- NaMn3Br8 in C2/m: r2SCAN+U+rVV10 net magnetic moment 1.17 μB per atom
- LaBaF₅ in P2₁/c, #14: r2SCAN net magnetic moment 0.00 μB per atom
- OsNb₈ in I4/mmm, #139: r2SCAN net magnetic moment 0.00 μB per atom
- Th₅As₄Se in Immm, #71: r2SCAN net magnetic moment 0.00 μB per atom
- TiMnRa₂O₅ in Ima2, #46: r2SCAN+U net magnetic moment 0.00 μB per atom
- LaBiO3 in R3c: r2SCAN net magnetic moment 0.00 μB per atom
- NiMgLa₂O₆ in R3̄, #148: r2SCAN+U net magnetic moment 0.00 μB per atom
- MoGeAs in C2/m, #12: r2SCAN net magnetic moment 0.00 μB per atom